First-principles data

HSE06 run on RuTaVW [No. 99] finished: cell volume per atom = 15.0 Å^3/atom
r2SCAN+SOC run on Si2Ta2VZr [No. 8] finished: heat of formation = -0.54 eV per atom